optB88-vdW//rev-vdW-DF2 run on the reaction cyclo[CH(SiH2)CHCHCHCH]* → (Cp)* + SiH2* on Ni/Si-terminated NiSi(010) (axes b < a < c) (remark: not checked against measurements) finished: reaction energy E_rxn, non-interacting separate adsorbates = -0.26 eV
RPBE//rev-vdW-DF2 run on elementary step MoCl₂* → MoCl* + Cl* on N-covered Mo(110) with 7.1 preadsorbed N atoms per nm², A = 1.12 nm² (remark: this method puts whole depositions too far uphill; the layer rearranges into a higher form than its reference, and a lower one may exist) finished: reaction energy E_rxn, non-interacting separate adsorbates = -0.36 eV